DFT results

GGA-PBEsol predicts that orthorhombic Pca2_1 ZrO2 doped with Si on 3.12% of the cation sites, with uncompensated vacancies on 1.56% of the O sites (zero pressure, single Zr31SiO63 SQS realization, uniform (no nucleation or domain walls) switching via Pbcm with through-plane O displacement past the cations) (remark: not checked against measurements) has a ΔEsw (switching barrier) of 137.4 meV per formula unit, a reaction energy of polarization switching, E_final − E_initial, without dopant rearrangement of 18.6 meV per formula unit and a spontaneous polarisation along c, taken as half the switched charge of 70.4 μC/cm2. GGA-PBEsol gives wurtzite AlN doped with 8.33% Er on the cation sites (unstressed, one Al44Er4N48 SQS, +P to −P along the lowest unconstrained path located, 48 f.u. switched) (remark: not checked against measurements) a ΔEsw (switching barrier) of 73.3 meV per formula unit. LDA predicts that wurtzite GaN doped with 8.33% Sc on the cation sites ((0001) film, in-plane biaxial strain -3%, a single quasi-random Ga44Sc4N48 configuration, best (lowest) unconstrained path found for reversing P in 48 f.u.) (remark: not checked against measurements) has a ΔEsw (switching barrier) of 123.9 meV per formula unit. LDA predicts that Co-substituted polar orthorhombic HfO2 with Co on 3.12% of cation sites and 1.56% of the O sites vacant to compensate it (unstressed, one Hf31CoO63 SQS, uniform polarization inversion, polar → tetragonal → reversed polar) (remark: not checked against measurements) has a ΔEsw (switching barrier) of 60.8 meV per formula unit, a reaction energy of polarization switching, E_final − E_initial, without dopant rearrangement of 9.6 meV per formula unit and a spontaneous polarisation along c, taken as half the switched charge of 52.9 μC/cm2. HSE06 on r2SCAN+rVV10 geometries predicts that La–Gd co-doped polar o-phase HfO2 (Pca2_1) with La on 3.12% and Gd on 3.12% of cation sites, compensated by vacancies on 1.56% of O sites (zero pressure, single Hf30LaGdO63 SQS realization, uniform (no nucleation or domain walls) switching via Pbcm with through-plane O displacement past the cations) (remark: not checked against measurements) has a ΔEsw (switching barrier) of 178.5 meV per formula unit. HSE06 on r2SCAN+rVV10 geometries predicts that polar o-phase ZrO2 with Ce on 12.5% of cation sites, the dopants occupying neighbouring cation planes one after another, perpendicular to the Pca2_1 c axis (zero stress, Zr28Ce4O64 supercell, lowest-energy unconstrained polarization switching path found for 32 formula units) (remark: not checked against measurements; its saddle is one of uniform reversal) has a ΔEsw (switching barrier) of 17.3 meV per formula unit. LDA gives Mg/Zr co-substituted wurtzite GaN with cation-site fractions of 12.5% Mg and 12.5% Zr (unstressed, one Ga36Mg6Zr6N48 SQS, +P to −P along the lowest unconstrained path located, 48 f.u. switched) (remark: not checked against measurements) a ΔEsw (switching barrier) of 86.8 meV per formula unit. r2SCAN+rVV10 gives Pca2₁ Hf0.5Zr0.5O2 with 6.25% Ti on the cation sites ((001) film, in-plane biaxial strain +3%, a single quasi-random Hf15Zr15Ti2O64 configuration, best (lowest) unconstrained path found for reversing P in 32 f.u.) (remark: not checked against measurements; the path passes a structure below both polar states; its saddle is one of uniform reversal) a ΔEsw (switching barrier) of 4.6 meV per formula unit. r2SCAN+rVV10 predicts that Hf0.5Zr0.5O2 in space group Pca2₁ (No. 29) ((001) film with εxx = εyy = +1% in the film plane, one Hf16Zr16O64 SQS supercell, all polar units switched together via the tetragonal phase) (remark: not checked against measurements) has a ΔEsw (switching barrier) of 63.1 meV per formula unit and a spontaneous polarisation along c, taken as half the switched charge of 50.2 μC/cm2. GGA-PBEsol gives Gd-substituted polar orthorhombic Hf0.5Zr0.5O2 with Gd on 6.25% of cation sites and 1.56% of the O sites vacant to compensate it ((001) film with εxx = εyy = +3% in the film plane, one Hf15Zr15Gd2O63 SQS supercell, homogeneous reversal via space group Pbcm, O atoms traversing the cation planes) (remark: not checked against measurements) a ΔEsw (switching barrier) of 155.3 meV per formula unit, a reaction energy of polarization switching, E_final − E_initial, without dopant rearrangement of 5.5 meV per formula unit and a spontaneous polarisation along c, taken as half the switched charge of 71.4 μC/cm2. GGA-PBEsol predicts that Mg/Si co-substituted wurtzite AlN with cation-site fractions of 25% Mg and 25% Si (zero stress, single Al24Mg12Si12N48 SQS, homogeneous polarization switching via the nonpolar h-BN-like phase) (remark: not checked against measurements) has a ΔEsw (switching barrier) of 229.0 meV per formula unit, a reaction energy of polarization switching, E_final − E_initial, without dopant rearrangement of 16.6 meV per formula unit and a spontaneous polarisation along c, taken as half the switched charge of 132.3 μC/cm2. r2SCAN+rVV10 predicts that Y-substituted polar orthorhombic ZrO2 with Y on 6.25% of cation sites and 1.56% of the O sites vacant to compensate it ((001) film with εxx = εyy = -3% in the film plane, one Zr30Y2O63 SQS supercell, all polar units switched together via the tetragonal phase) (remark: not checked against measurements) has a ΔEsw (switching barrier) of 34.5 meV per formula unit, a reaction energy of polarization switching, E_final − E_initial, without dopant rearrangement of 18.1 meV per formula unit and a spontaneous polarisation along c, taken as half the switched charge of 56.5 μC/cm2. RPA@r2SCAN on r2SCAN+rVV10 geometries gives AlN (wurtzite, P6_3mc) (ε = -1% (biaxial), (0001) film, collective wurtzite-to-wurtzite inversion via the layered-hexagonal geometry) (remark: not checked against measurements) a ΔEsw (switching barrier) of 517.4 meV per formula unit. LDA gives Al-substituted polar orthorhombic HfO2 with Al on 6.25% of cation sites and 1.56% of the O sites vacant to compensate it ((111) film with εxx = εyy = 0% in the film plane, one Hf30Al2O63 SQS supercell, all polar units switched together via the tetragonal phase) (remark: not checked against measurements; the tetragonal structure is distorted) a ΔEsw (switching barrier) of 56.6 meV per formula unit, a reaction energy of polarization switching, E_final − E_initial, without dopant rearrangement of 37.4 meV per formula unit and a spontaneous polarisation along c, taken as half the switched charge of 48.3 μC/cm2. r2SCAN+rVV10 predicts that wurtzite GaN doped with 16.7% Gd on the cation sites (+3% biaxially strained (0001) film, disorder represented by a single Ga40Gd8N48 SQS, concerted polarization flip through the flat-layered hexagonal structure) (remark: not checked against measurements) has a ΔEsw (switching barrier) of 337.5 meV per formula unit and a reaction energy of polarization switching, E_final − E_initial, without dopant rearrangement of 1.4 meV per formula unit. GGA-PBEsol predicts that ZrO2:(Gd,Ta) in the polar Pca2₁ phase, on 12.5% and 12.5% of cation sites respectively (unstressed, one Zr24Gd4Ta4O64 SQS, +P to −P along the lowest unconstrained path located, 32 f.u. switched) (remark: not checked against measurements; the saddle is unconfirmed) has a ΔEsw (switching barrier) of 13.8 meV per formula unit. GGA-PBEsol gives vacancy-compensated 12.5 cation% Al-doped HfO2 in the polar Pca21 structure (3.12% of O sites vacant, layer-by-layer dopant filling of adjoining cation planes stacked along a) (stress-free Hf28Al4O62 supercell, uniform polarization switching with interchange of the polar and nonpolar layers) (remark: not checked against measurements) a ΔEsw (switching barrier) of 43.2 meV per formula unit, a reaction energy of polarization switching, E_final − E_initial, without dopant rearrangement of 17.7 meV per formula unit and a spontaneous polarisation along c, taken as half the switched charge of 38.5 μC/cm2. r2SCAN+rVV10 predicts that wurtzite Al0.75Sc0.25N with 6.25% Zn on the cation sublattice compensated by V_N on 2.08% of N sites (zero stress, single Al33Sc12Zn3N47 SQS, homogeneous polarization switching via the nonpolar h-BN-like phase) (remark: not checked against measurements) has a ΔEsw (switching barrier) of 121.3 meV per formula unit and a reaction energy of polarization switching, E_final − E_initial, without dopant rearrangement of 22.4 meV per formula unit. r2SCAN+rVV10 gives Lu-substituted polar orthorhombic HfO2 with Lu on 12.5% of cation sites and 3.12% of the O sites vacant to compensate it (unstressed, a single quasi-random Hf28Lu4O62 supercell, uniform P reversal in which polar and spacer layers trade places) (remark: not checked against measurements) a ΔEsw (switching barrier) of 50.9 meV per formula unit, a reaction energy of polarization switching, E_final − E_initial, without dopant rearrangement of 35.9 meV per formula unit and a spontaneous polarisation along c, taken as half the switched charge of 45.0 μC/cm2. HSE06 on r2SCAN+rVV10 geometries predicts that polar orthorhombic (Pca21) ZrO2 with Si on 6.25% of the cation sites and uncompensated vacancies on 1.56% of the O sites (stress-free, one quasi-random Zr30Si2O63 cell, uniform polarization reversal with oxygen crossing the cation planes, through Pbcm) (remark: not checked against measurements) has a ΔEsw (switching barrier) of 184.2 meV per formula unit. HSE06 on r2SCAN+rVV10 geometries gives Y–Ga co-doped polar o-phase Hf0.5Zr0.5O2 (Pca2_1) with Y on 6.25% and Ga on 6.25% of cation sites, compensated by vacancies on 3.12% of O sites (unstressed, a single quasi-random Hf14Zr14Y2Ga2O62 supercell, uniform P reversal in which polar and spacer layers trade places) (remark: not checked against measurements) a ΔEsw (switching barrier) of 43.9 meV per formula unit. LDA predicts that wurtzite Al0.75Sc0.25N doped with 16.7% La on the cation sites (0% biaxially strained (0001) film, disorder represented by a single Al28Sc12La8N48 SQS, concerted polarization flip through the flat-layered hexagonal structure) (remark: not checked against measurements) has a ΔEsw (switching barrier) of 274.1 meV per formula unit, a reaction energy of polarization switching, E_final − E_initial, without dopant rearrangement of -6.6 meV per formula unit and a spontaneous polarisation along c, taken as half the switched charge of 103.7 μC/cm2. r2SCAN+rVV10 predicts that Zn/Nb co-substituted wurtzite GaN with cation-site fractions of 33.3% Zn and 16.7% Nb (unstressed, one Ga24Zn16Nb8N48 SQS, +P to −P along the lowest unconstrained path located, 48 f.u. switched) (remark: not checked against measurements) has a ΔEsw (switching barrier) of 58.4 meV per formula unit. LDA gives polar orthorhombic (Pca21) HfO2 with Y on 12.5% of the cation sites, Si on 6.25% of the cation sites and compensating vacancies on 3.12% of the O sites (stress-free, one quasi-random Hf26Y4Si2O62 cell, uniform polarization reversal with oxygen crossing the cation planes, through Pbcm) (remark: not checked against measurements; the polar phase is strongly distorted) a ΔEsw (switching barrier) of 171.9 meV per formula unit, a reaction energy of polarization switching, E_final − E_initial, without dopant rearrangement of 30.4 meV per formula unit and a spontaneous polarisation along c, taken as half the switched charge of 74.5 μC/cm2.